Computed values

Compound & Symmetry & System & Theory & Result \\
\hline
Ba7Bi3O2 & I4/mmm & W at the Bi position (WBi) (9-fold site), 1 in 6 & r2SCAN & cell parameter a 5.345 Å; c-axis lattice parameter 29.37 Å; doped-site bond distance d_avg, averaged over the 9 nearest neighbours 3.484 Å; relative change in volume per atom -1.647 % \\
ScZrCoZn & F-43m & Hf substituting for Zr, 12.5% Hf & r2SCAN & cell parameter a 6.516 Å; doped-site bond distance d_avg, averaged over the 8 nearest neighbours 2.802 Å; relative change in volume per atom 2.714 % \\
Mg2Cu3Ge & P6_3/mmc & Cd at the Mg position (CdMg), 1 in 12 & r2SCAN & cell parameter a 5.025 Å; c-axis lattice parameter 7.970 Å; doped-site bond distance d_avg, averaged over the 16 nearest neighbours 2.956 Å; relative change in volume per atom 0.260 % \\
scandium orthoaluminate perovskite & Pnma & S at the O position (SO) (site 2 of 2), 1 in 24 & HSE06 & cell parameter a 5.295 Å; cell parameter along the b axis 7.264 Å; c-axis lattice parameter 4.995 Å; doped-site bond distance d_avg, averaged over the 4 nearest neighbours 2.305 Å; relative change in volume per atom 3.838 % \\
Ca3Zn4 & Immm & - & r2SCAN & cell parameter a 4.022 Å; cell parameter along the b axis 4.402 Å; c-axis lattice parameter 19.19 Å; D_calc 3.731 g/cm3; mean nearest-neighbor separation 2.793 Å; average nearest-neighbor distance around Zn (CN = 2) 2.554 Å \\
ZrCo2Zn & P4/mmm & Mg at the Zn position (MgZn), 1 in 8 & r2SCAN & cell parameter a 4.059 Å; c-axis lattice parameter 3.269 Å; doped-site bond distance d_avg, averaged over the 12 nearest neighbours 2.735 Å; relative change in volume per atom 0.972 % \\
ZrTaN3 & Pnma & Hf at the Ta position (HfTa), 1 in 8 & r2SCAN & cell parameter a 5.748 Å; cell parameter along the b axis 3.103 Å; c-axis lattice parameter 12.10 Å; doped-site bond distance d_avg, averaged over the 7 nearest neighbours 2.231 Å; relative change in volume per atom 0.605 % \\
CsScTl2Cl6 & R3 & Rb at the Cs position (RbCs), 1 in 4 & PBEsol & cell parameter a 7.667 Å; c-axis lattice parameter 19.55 Å; doped-site bond distance d_avg, averaged over the 6 nearest neighbours 3.290 Å; relative change in volume per atom -1.127 % \\